Computed values

[PBEsol] Ga2Y2Mg (P4/mbm), (100) face, 11.0 Å film: work function = 3.26 eV
[v2-sregTM] AgCu2Al4 (I4mm), (100) surface, 5.5 Å film (remark: doubtful: the cells may differ in a second way, such as a distortion that only some of them made, so their differences needn't come from the stated change): work function = 4.06 eV
[r2SCAN] IrV2Ti (Ama2), (110) face, 3.9 Å film: work function = 3.79 eV
[PBEsol+SOC] ScLa2, (110)-oriented film, about 10 Å thick, with Ce for the outermost La: work function = 3.13 eV
[HSEsol] CoPtNi2 (P4mm), (110) surface, 7.4 Å film: work function = 4.85 eV
[PBEsol] NiFe3Mn (I4mm), (110) face, 5.9 Å film (remark: doubtful): work function = 4.90 eV
[r2SCAN] ZnScMg2 (I4/mmm), (100) face, 6.8 Å film: work function = 3.72 eV
[LDA] V5Ti (Cmmm), (100) face, 8.6 Å film: work function = 4.91 eV
[r2SCAN+SOC] Sc8Te (P-62m), (10-10) surface, 7.2 Å film: work function = 3.40 eV
[HSE06] TlOsOCl4, freestanding sheet: work function = 7.01 eV
[LDA] Pt4Rh (R-3m), (10-11) face, 7.1 Å film: work function = 5.74 eV
[PBEsol] Pd2HfSi2 (I4/mmm), (100) face, 3.9 Å film: work function = 4.52 eV
[BEEF-vdW] Au2Ca3Sr4 (C2/m), (010) face, 6.2 Å film: work function = 2.86 eV
[HSE06] AlRu2La2 (Immm), (100) face, 4.0 Å film: work function = 2.74 eV
[PBEsol] LiYCu2P2 (P-3m1), (10-10) surface, 6.8 Å film: work function = 4.56 eV
[r2SCAN] LuNiAl2 (Cmcm), (001) surface, 13.5 Å film: work function = 4.05 eV
[LDA] Cr3Si4 (I4/mmm), (110) surface, 8.5 Å film: work function = 4.68 eV
[MS1] Zr2O, (010)-oriented film, about 8 Å thick, with Hf for the outermost Zr: work function = 3.89 eV
[HISS] Bi2Cu2O2SSe (P4mm), freestanding sheet, 2 layers (remark: doubtful): work function = 6.90 eV
[PBEsol] Zr2Hf3C2N3 (I4mm), (110) face, 9.1 Å film: work function = 2.74 eV
[r2SCAN] zirconium tritelluride, neutral V_Te (next to 4 Zr) in a sheet, 32-atom cell (remark: doubtful): work function = 4.96 eV
[HSE06] Cu2NiCo (R3m), (11-20) face, 3.7 Å film: work function = 4.20 eV
[vdW-DF-C09] Ti2Pt2In (P4/mbm), (100) surface, 7.4 Å film: work function = 4.04 eV
[r2SCAN] Cu2GeSSe2 (Imm2), (100) face, 11.7 Å film: work function = 5.30 eV